| compound | symmetry | method | remark | result | observed |
|---|---|---|---|---|---|
| I-42d CdGeAs2(100) on F-43m InP(100), fit 2 | - | r2SCAN+rVV10 | - | interface separation energy 1.86 J m-2; closest atomic contact across the interface 2.36 Å; interface dipole 0.190 eV | - |
| ScSe2 | C2/m | DFT-r2SCAN | - | shear modulus 28 GPa; Young's modulus E 69 GPa | - |
| Ag₃Sn(100)/AlN(101̄0) interface | - | r2SCAN+rVV10 | this method failed a lab check: work of separation | interface separation energy 1.58 J m-2 | - |
| Pnma NiSi(001) on Pnma BaCl2(100) | - | r2SCAN+rVV10 | this method failed a lab check: work of separation | interface separation energy 0.526 J m-2 | - |
| Sr₃GeO(010)/hexagonal CdS(112̄0) heterojunction | - | r2SCAN+rVV10 with HSE06 band edges | - | valence band step from CdS to Sr₃GeO 1.43 eV; conduction band step from CdS to Sr₃GeO -0.101 eV | - |
| amorphous BeZrO3 on 4H-SiC | - | dielectric-dependent PBE0 | a learned potential made the glass | computed insulator band gap 6.05 eV | - |
| film of VTc(110) on GaP(110) | - | r2SCAN+rVV10 with HSE06 band edges | this method failed a lab check: a barrier's change between two metals on one substrate | E_c − E_F at the interface 1.00 eV; E_F − E_v at the interface 1.21 eV | - |
| cubic CsPbBr₃(110)/Ge(110) heterojunction, fit 2 | - | r2SCAN+rVV10 with HSE06 band edges | - | valence band step from Ge to CsPbBr₃ -0.562 eV; conduction band step from Ge to CsPbBr₃ -0.211 eV | - |
| Li/In₂AsP(001) Schottky contact | - | r2SCAN with HSE06 band edges | this method failed a lab check: a barrier's change between two contacts on one III–V crystal; this method failed a lab check: a barrier's change between two nitrides or other such compounds on Si or Ge | E_c − E_F at the interface -0.652 eV; E_F − E_v at the interface 1.40 eV | - |
| film of cubic TaN(100) on NaHoS₂(101̄1) | - | r2SCAN+rVV10 with HSE06 band edges | this method failed a lab check: a barrier's change between two metals on one substrate; 4f levels left out | E_c − E_F at the interface 0.617 eV; E_F − E_v at the interface 2.49 eV | - |
| P4/mmm TiAl(001) on I41/amd HfSiO4(100) | - | r2SCAN+rVV10 | - | closest atomic contact across the interface 1.93 Å; interface dipole 0.506 eV | - |
| Ti₂AlC(0001)/BaO(100) interface | - | r2SCAN+rVV10 | this method failed a lab check: work of separation | interface separation energy 1.81 J m-2 | - |
| W₅Si₃(101)/SiS₂(100) interface | - | r2SCAN+rVV10 | this method failed a lab check: work of separation | interface separation energy 0.924 J m-2 | - |
| GaP(110)/RbHoO₂(101̄4) interface | - | r2SCAN+rVV10 | - | interface separation energy 0.668 J m-2; closest atomic contact across the interface 1.93 Å; interface dipole 3.18 eV | - |
| Zr₃GeO₈ | I4̄2m | r2SCAN+rVV10 | - | work of adhesion to Al(111) (r2SCAN+rVV10) 1.59 J m-2; adhesion-to-cohesion ratio for contact with aluminum (111) at the r²SCAN-rVV10 level 0.725 | - |
| ScPt₃(100)/RuSb₂(010) interface, fit 2 | - | r2SCAN+rVV10 | this method failed a lab check: work of separation | interface separation energy 2.45 J m-2 | - |
| Au(111) on KTaO3(110) (cubic perovskite structure) | - | r2SCAN+rVV10 with HSE06 band edges | - | E_c − E_F at the interface 0.197 eV | - |
| InGaAs₂(001) [zincblende (100)]/ZnP₂(001) heterojunction | - | r2SCAN+rVV10 with HSE06 band edges | - | valence band step from ZnP₂ to InGaAs₂ 0.913 eV; conduction band step from ZnP₂ to InGaAs₂ -0.653 eV | - |
| Bi₂GeTe₄(0001)/SrMg₂As₂(0001) heterojunction | - | r2SCAN+rVV10 with HSE06 band edges | - | valence band step from SrMg₂As₂ to Bi₂GeTe₄ -0.648 eV; conduction band step from SrMg₂As₂ to Bi₂GeTe₄ -2.16 eV | - |
| Na₂S(111)/hexagonal MoTe₂(0001) heterojunction | - | r2SCAN+rVV10 with HSE06 band edges | - | valence band step from MoTe₂ to Na₂S -0.384 eV; conduction band step from MoTe₂ to Na₂S 1.99 eV | - |
| film of Cr₂AlC(0001) on WS₂(0001) | - | r2SCAN+rVV10 with HSE06 band edges | this method failed a lab check: a barrier's change between two metals on one substrate | E_c − E_F at the interface 0.596 eV; E_F − E_v at the interface 0.908 eV | - |
| In/InAs(100) Schottky contact | - | r2SCAN with HSE06 band edges | this method failed a lab check: a barrier's change between two contacts on one III–V crystal; this method failed a lab check: a barrier's change between two nitrides or other such compounds on Si or Ge | E_c − E_F at the interface -0.329 eV; E_F − E_v at the interface 0.578 eV | - |
| AuZn(110)/PrBr₃(101̄0) interface | - | r2SCAN+rVV10 | - | closest atomic contact across the interface 2.57 Å; interface dipole 0.350 eV | - |
| Fe-Rh-Ga compound Fe₃Rh₂Ga₃ | R3m | DFT-r2SCAN | - | volume 13.1 A^3/atom | - |
| P63/mmc Zn(0001) on Fm-3m Na2S(110), fit 2 | - | r2SCAN+rVV10 | - | closest atomic contact across the interface 2.41 Å; interface dipole 1.37 eV | - |
| β-elemental tin | - | DFT-r2SCAN | - | crystal density 7.15 g/cm^3; E_compound − E_competing phases 126 meV atom⁻¹; cohesive energy 3.13 eV per atom; density of states at the Fermi level 0.44 per eV per atom | density 7.31 g/cm³ (white, tetragonal, 298 K), cohesive energy 3.13 eV per atom |
| Rh₂Ge/BAs(001) Schottky contact | - | r2SCAN with HSE06 band edges | this method failed a lab check: a barrier's change between two contacts on one III–V crystal; this method failed a lab check: a barrier's change between two nitrides or other such compounds on Si or Ge | E_c − E_F at the interface 1.53 eV; E_F − E_v at the interface 0.233 eV | - |
| In(101)/Nb₄O₅(201) interface | - | r2SCAN+rVV10 | - | interface separation energy 1.29 J m-2; closest atomic contact across the interface 2.26 Å; Φ(In) − Φ(Nb₄O₅) 0.337 eV | - |
| film of Au(111) on Ca₄Bi₂O(001), fit 2 | - | r2SCAN+rVV10 with HSE06 band edges | this method failed a lab check: a barrier's change between two metals on one substrate | E_c − E_F at the interface 0.757 eV; E_F − E_v at the interface 0.166 eV | - |
| Pm-3m SrTiO3(110) on Fm-3m Rb2SnCl6(110) | - | r2SCAN+rVV10 with HSE06 band edges | - | valence band step from Rb₂SnCl₆ to SrTiO₃ 2.03 eV; conduction band step from Rb₂SnCl₆ to SrTiO₃ 1.59 eV | - |
| Mg₂Sn(111)/BaZrO₃(110) heterojunction | - | r2SCAN+rVV10 with HSE06 band edges | - | valence band step from BaZrO₃ to Mg₂Sn 4.34 eV; conduction band step from BaZrO₃ to Mg₂Sn -0.298 eV | - |
| Sr₂SnS₄(010)/PbS(110) interface, fit 2 | - | r2SCAN+rVV10 | - | interface separation energy 0.680 J m-2; closest atomic contact across the interface 2.80 Å; interface dipole -0.112 eV | - |